DFT results

chromium thiophosphate (CrPS4) (space group C2/m), at 600 kelvin; r2SCAN+rVV10; a-axis lattice thermal conductivity of a single 100 nm grain 5.7 W m⁻¹ K⁻¹; lattice contribution to the thermal conductivity along b within one grain of size 100 nm 3.7 W m⁻¹ K⁻¹; intragranular κ_lat along the c axis (grain size 100 nm) 0.62 W m⁻¹ K⁻¹
BGGS (BaGa2GeS6) (space group P1), at 300 kelvin; r2SCAN; a-axis lattice thermal conductivity of a single 100 nm grain 0.75 W m⁻¹ K⁻¹; lattice contribution to the thermal conductivity along b within one grain of size 100 nm 0.78 W m⁻¹ K⁻¹; intragranular κ_lat along the c axis (grain size 100 nm) 0.72 W m⁻¹ K⁻¹